Task: estimate the rev-vdW-DF2//r²SCAN+rVV10 result for the reaction [C6H5O3P]H* + HfCl4 → [C6H5O3P]HfCl3* + HCl at a full inhibitor layer of phenylphosphonic acid (bound by PhPO3H2 + OH* → PC6H6O3* + H2O; 3.4 per nm²), less one molecule per cell, on amorphous SiO2 surface with an OH density of 4.1 nm⁻² (supercell area of 1.45 nm²) (remark: not checked against measurements; from a constrained structure, not a true saddle; one patch of a glass that a learned potential made; the constraint may raise the top; the products lie above the transition state; the slab has a lower form).
Answer: transition-state energy relative to the separated reactants -1.30 eV

Task: estimate the r²SCAN+rVV10 result for tetrakis(dimethylamido)hafnium adsorbed on a full inhibitor layer of 3-hexyne (bound by hexyne + H* → C6H11*; 3.1 per nm²) on TiN(111) capped by 1 ML O in the next-layer N positions, with one in three O bearing H (supercell area of 1.62 nm²).
Answer: closest-contact distance r_min from adsorbate H to inhibitor H 2.13 Å, precursor Hf height above the top non-hydrogen atom of the undisturbed layer 3.1 Å and net Bader charge of the adsorbed molecule 0.02 e

Q: What does r²SCAN+rVV10 give for the reaction O-H* + MoO2Cl2 → O-MoO2Cl* + HCl at a full inhibitor layer of aniline (bound by aniline + NH2* → C6H6N* + NH3; 3.8 per nm²) on aminated m-HfO2(001) slab carrying bridge-bonded NH2 (3.8 nm⁻²) and bridge-bonded OH (3.8 nm⁻²) (supercell area of 1.06 nm²) (remark: not checked against measurements; from a constrained structure, not a true saddle; the slab has a lower form)?
A: The transition-state energy relative to the separated reactants is 1.02 eV, the energy barrier with respect to the adsorbed state is 1.63 eV and the ΔE‡ shift of the TS level by the inhibitor (inhibited − uninhibited, best site on each) is 1.74 eV.

Q: What does transition-state theory on optB88-vdW//r²SCAN+rVV10 give for tris(tert-butoxy)(hydroxy)silane adsorbed on a full inhibitor layer of (dimethylamino)trimethylsilane (bound by SiMe3(NMe2) → SiC5H14N* + ½ H2; 2.0 per nm²), less one molecule per cell, on clean tungsten (110) surface (supercell area of 1.48 nm²) (remark: not checked against measurements; with estimated vibrations)?
A: The k_B T² d ln k_des/dT for molecular desorption at 250 °C is 1.56 eV, the log10 of the rate constant for non-dissociative desorption in s⁻¹ at 150 °C is 1.1, the log10 of the rate constant for non-dissociative desorption in s⁻¹ at 250 °C is 4.7 and the log10 of the rate constant for non-dissociative desorption in s⁻¹ at 350 °C is 7.0.